At the HSE level, the Y_C defect in diamond (C) (charge 0, spin 1/2, about Cs symmetry, nucleus: C with 4 C at 1.51 to 1.56 Å, 2.2 Å from the atom with the most spin, mean of 2 alike) shows a ¹³C hyperfine A-tensor eigenvalue closest to zero of 23.3 MHz, an intermediate-magnitude principal value of the ¹³C hyperfine tensor of 23.6 MHz, a largest-magnitude principal component of the carbon-13 HFC tensor of 31.4 MHz and a part of the ¹³C hyperfine constant a_iso due to core-electron spin polarization of -1.99 MHz. According to HSE, the C_O–C_O complex in HfZrO4 (Pc) (polar orthorhombic phase, Hf and Zr in alternate (001) planes, charge -1, spin 1/2, on the O site with 2 Hf and 2 Zr at a mean 2.19 Å and the O site with 2 Hf and 2 Zr at a mean 2.19 Å, about C1 symmetry, nucleus: C with 1 C at 1.46 Å, 2 Zr at 2.16 to 2.17 Å and 2 Hf at 2.33 to 2.48 Å, part of the defect, 1.46 Å from the atom with the most spin) (remark: this charge is never the stable one) has a ¹³C hyperfine A-tensor eigenvalue closest to zero of -18.4 MHz, an intermediate-magnitude principal value of the ¹³C hyperfine tensor of -20.5 MHz, a largest-magnitude principal component of the carbon-13 HFC tensor of 32.4 MHz and a part of the ¹³C hyperfine constant a_iso due to core-electron spin polarization of -18.6 MHz.